[HSE06 hybrid DFT] (110)-oriented tetragonal BeHg3S4 surface (#121), top layer HgBeS2, then S, from the bulk band edges: ionisation energy = 6.3 eV
[HSE06 hybrid DFT] Ba3TaAs3O (Pnma), (011) surface, ending in BaAs over BaAs and TaO, from the bulk band edges: ionisation energy = 3.8 eV
[HSE06 hybrid DFT] (33-1)-oriented monoclinic HgSe3Zn2 surface (#9), top layer HgZn2Se2, then Se, from the bulk band edges: ionisation energy = 6.0 eV
[HSE06 hybrid DFT] (10-14)-oriented rhombohedral MgO12P3Ti2 surface (#167), top layer O, then TiO, from the bulk band edges: ionisation energy = 5.1 eV